First-principles data

At the SevenNet-l3i5 (machine-learned potential) level, tetragonal GaInPt2Si2 in P-4m2 (1/1 superlattice) shows a volume of 18.3 Å³/atom.
At the rVV10 level, monoclinic HgAu2Li2Hf in Cm (remark: doubtful: it includes the strain energy of another functional's geometry) shows a formation energy of -0.34 eV/atom.